Computed values

When the reaction Ir(MeCp)(chd)* + O* → Ir(chd)* + cyclo[C(CH3)(O)CHCHCHCH]* on Ir(111) (chd: 1,3-cyclohexadiene) is calculated with rev-vdW-DF2 (remark: this method puts whole depositions too far uphill), the surface reaction energy ΔE, each adsorbate in its own cell is -2.54 eV.
When the surface reaction CH$_{3}$CCH$_{2}$_ads → CH$_{3}$CCH_ads + H_ads on single-crystal W(110) is calculated with RPBE//rev-vdW-DF2 (remark: not checked against measurements), the surface reaction energy ΔE, each adsorbate in its own cell is -1.44 eV.